Computed values

ωB97X-D3(BJ) predicts that a reaction intermediate of CoCl₂ + AlH₃ → CoHCl + AlH₂Cl (ligand exchange, gas phase) (quartet, with both the old and the new bonds) has a Al-Cl distance (bond that the reaction forms) of 2.29 Å and a Al-Cl Mayer bond order (bond that the reaction forms) of 0.61.

ωB97X-D3(BJ) predicts that gaseous AlClBr2 (name: dibromochloroaluminium) has a Al-Cl distance of 2.068 Å, a Al-Br distance (center to ligand) of 2.218 Å, a Br-Al-Br angle of 120 degrees and a Br-Al-Cl angle of 120 degrees.

ωB97X-D3(BJ) predicts that a reaction intermediate of ScCl₃ + Al(CH₃)₃ → Sc(CH₃)Cl₂ + Al(CH₃)₂Cl (ligand exchange, gas phase) (singlet, with both the old and the new bonds) has a Al-Cl distance (bond that the reaction forms) of 2.35 Å and a Al-Cl Mayer bond order (bond that the reaction forms) of 0.50.

ωB97X-D3(BJ) gives the transition structure for formation of RhH(CO)₂ and AlH₂Cl via gas-phase ligand exchange of RhCl(CO)₂ with AlH₃ (singlet path, step 2 of 2) a Al-Cl distance (bond that the reaction forms) of 2.20 Å and a Al-Cl Mayer bond order (bond that the reaction forms) of 0.84.

ωB97X-D3(BJ) gives the product complex of the gas-phase ligand exchange PtCl2(CO)2 + AlI3 → PtClI(CO)2 + AlClI2 (singlet) a Al-Cl distance (bond that the reaction forms) of 2.09 Å and a Al-Cl Mayer bond order (bond that the reaction forms) of 1.22.

ωB97X-D3(BJ) predicts that gaseous AlCl3(AsH3)⁻ (doublet, anion of: (arsine)trichloroaluminium) has a Al-Cl distance (center to ligand) of 2.162 Å, a Al-As distance of 2.549 Å, a smallest As-Al-Cl angle of 106 degrees, a largest As-Al-Cl angle of 115 degrees, a smallest Cl-Al-Cl angle of 109 degrees and a largest Cl-Al-Cl angle of 110 degrees.

ωB97X-D3(BJ) predicts that the post-reactive complex for InCl₃ + AlI₃ → InCl₂I + AlClI₂ (ligand exchange, gas phase) (singlet) has a Al-Cl distance (bond that the reaction forms) of 2.09 Å and a Al-Cl Mayer bond order (bond that the reaction forms) of 1.25.

ωB97X-D3(BJ) predicts that the transition structure for formation of SiH(CH₃)₃ and AlH₂Cl via gas-phase ligand exchange of SiCl(CH₃)₃ with AlH₃ (singlet path) has a Al-Cl distance (forming bond) of 2.24 Å and a Al-Cl Mayer bond order (forming bond) of 0.70.

ωB97X-D3(BJ) gives the vapor-phase conversion of [Ni(tmeda)Cl₂] and AlH(CH₃)₂ into [NiH(tmeda)Cl] and Al(CH₃)₂Cl via exchange of ligands (tmeda: tetramethylethylenediamine) a Al-Cl distance (new bond in the second product) of 2.11 Å, a Al-Cl Mayer bond order (new bond in the second product) of 1.14 and a Hirshfeld charge on the Al in the second product of 0.58 e.

ωB97X-D3(BJ) predicts that gaseous AlCl2(OMe)⁺ (doublet, cation of: dichloro(methoxo)aluminium) has a Al-Cl distance (center to ligand) of 2.024 Å, a Al-O distance of 1.835 Å, a Cl-Al-Cl angle of 142 degrees and a Cl-Al-O angle of 109 degrees.

ωB97X-D3(BJ) predicts that the TS for the abstraction AlCl₃ + CH₃ → AlCl₂ + CH₃Cl in the gas phase (doublet path) has a Al-Cl distance (breaking bond) of 2.22 Å, a Al-Cl Mayer bond order (breaking bond) of 0.93, a C-Cl distance (forming bond) of 2.03 Å and a C-Cl Mayer bond order (forming bond) of 0.56.

ωB97X-D3(BJ) gives an intermediate of the gas-phase ligand exchange TaCl5 + AlI3 → TaCl4I + AlClI2 (singlet, with both the old and the new bonds) a Al-Cl distance (bond that the reaction forms) of 2.24 Å and a Al-Cl Mayer bond order (bond that the reaction forms) of 0.74.

ωB97X-D3(BJ) predicts that the reactant complex of the gas-phase abstraction AlCl3 + SiH3 → AlCl2 + SiH3Cl (doublet) has a Al-Cl distance (bond that the reaction breaks) of 2.09 Å, a Al-Cl Mayer bond order (bond that the reaction breaks) of 1.18, a Si-Cl distance (bond that the reaction forms) of 3.59 Å and a Si-Cl Mayer bond order (bond that the reaction forms) of 0.04.

ωB97X-D3(BJ) predicts that a reaction intermediate of MoCl₄ + AlI₃ → MoCl₃I + AlClI₂ (ligand exchange, gas phase) (triplet, with both the old and the new bonds) has a Al-Cl distance (bond that the reaction forms) of 2.19 Å and a Al-Cl Mayer bond order (bond that the reaction forms) of 0.82.

ωB97X-D3(BJ) predicts that the post-reactive complex for WCl₆ + Al(C₂H₅)₃ → W(C₂H₅)Cl₅ + Al(C₂H₅)₂Cl (ligand exchange, gas phase) (singlet) has a Al-Cl distance (bond that the reaction forms) of 2.16 Å and a Al-Cl Mayer bond order (bond that the reaction forms) of 0.99.

ωB97X-D3(BJ) gives the product complex of the gas-phase ligand exchange TaCl5 + Al(N(CH3)2)3 → Ta(N(CH3)2)Cl4 + Al(N(CH3)2)2Cl (singlet) a Al-Cl distance (bond that the reaction forms) of 2.13 Å and a Al-Cl Mayer bond order (bond that the reaction forms) of 1.16.